crystal & space group & case & theory & calculated E$_{gap}$ [eV] \\
\hline
lithium iron chloride LiFeCl$_{4}$ & I$\bar{4}$, #82 & - & LDA & 0.78 \\
Sc$_{5}$SiTe$_{4}$ & I4/m, #87 & - & HSE12s & 0.00 \\
Ga$_{12}$S$_{4}$Se$_{3}$Te$_{3}$ & P2/m, #10 & - & GGA-PBEsol & 0.00 \\
calcium bismuth oxide CaBi$_{2}$O$_{4}$ & R$\bar{3}$m, #166 & 2D sheet, 2 layers thick & HSE & 3.24 \\